Simulation summary

Ba3Bi2NbO9 (C2/m) by r2SCAN+rVV10 -> net magnetic moment μ 0.0 μ_B/atom
YCo4B (P6/mmm, #191), (20-21) surface plane by DFT-r2SCAN -> surface energy per unit area 2.2 J m-2
Li3P (P6_3/mmc, #194) by HSE06+D3 -> calculated smallest direct gap 2.79 eV, theoretical density 1.63 g cm⁻³, formation energy with respect to competing phases 14 meV/atom; vs lab value: density = 1.43 g/cm³ (Na3As type, 298 K)
Sc3MoO6 (R-3) by DFT-HSE06 (remark: without scattering by spins) -> phonon thermal conductivity along a at 300 K from the BTE with HSE06 force constants 11.84 W/mK, κ_lat along the b axis at 300 K from the phonon Boltzmann equation in HSE06 11.84 W/mK, c-axis lattice thermal conductivity at 300 K from the Boltzmann transport equation with HSE06 12.24 W/mK, average isotopically pure lattice thermal conductivity at 300 K (BTE, HSE06) 12.12 W/mK, HSE06 BTE lattice thermal conductivity κL in the best-conducting direction at 300 K 12.24 W/mK